r2SCAN+rVV10 run on 6-atom bismuth nucleus on the clean α-Al2O3(0001) surface, lowest flat-lying form (remark: the flat form isn't level) finished: minimum Bi–Bi distance within the cluster = 2.85 Å, distance to the nearest surface O atom = 2.38 Å, Bader net charge on the supported cluster (positive = electron-deficient) = 0.15 e, Σm_Hirshfeld over the cluster atoms (spin only) = 0.0 μ_B, E_adh, frozen free-cluster reference (positive = bound) = 3.71 eV
r2SCAN+rVV10 run on Bi_2 on graphene, lowest flat-lying form finished: minimum Bi–Bi distance within the cluster = 2.66 Å, distance to the nearest surface C atom = 3.75 Å, Bader net charge on the supported cluster (positive = electron-deficient) = 0.04 e, Σm_Hirshfeld over the cluster atoms (spin only) = 0.0 μ_B, E_adh, frozen free-cluster reference (positive = bound) = 0.35 eV
r2SCAN+rVV10 run on a 4-atom Bi cluster on Si(111), with one H on each top Si atom, lowest flat-lying form (remark: the flat form isn't level) finished: minimum Bi–Bi distance within the cluster = 2.93 Å, distance to the nearest surface H atom = 3.02 Å, Bader net charge on the supported cluster (positive = electron-deficient) = 0.11 e, Σm_Hirshfeld over the cluster atoms (spin only) = 0.0 μ_B, E_adh, frozen free-cluster reference (positive = bound) = 0.52 eV
r2SCAN+rVV10 run on Bi_4 cluster on the clean m-HfO2(-111) surface, lowest heaped or upright form finished: minimum Bi–Bi distance within the cluster = 2.98 Å, distance to the nearest surface O atom = 2.94 Å, Bader net charge on the supported cluster (positive = electron-deficient) = 0.19 e, Σm_Hirshfeld over the cluster atoms (spin only) = 0.0 μ_B, E_adh, frozen free-cluster reference (positive = bound) = 1.29 eV